Formula & Case & Method & Refractive index n at 589 nm with electron-hole interaction & measured \\
\hline
rock-salt magnesium selenide & +3.6% shear strain between [110] and [001] & G0W0+BSE & 2.690 & unstrained MgSe (halite type, Fm-3m): refractive index 2.48 (at 589 nm) \\